[SevenNet-0 (machine-learned potential)] Al₅Cu₃Ni₂ (P4/mmm, #123) (remark: doubtful: it relaxed to a cell whose proportions differ from the given one's by over 8%): Voigt–Reuss–Hill shear modulus = 25.37 GPa, E_VRH = 70.98 GPa, second-order elastic constant C11 = 165.5 GPa, second-order elastic constant C12 = 122.4 GPa, second-order elastic constant C13 = 103.1 GPa, second-order elastic constant C33 = 114.1 GPa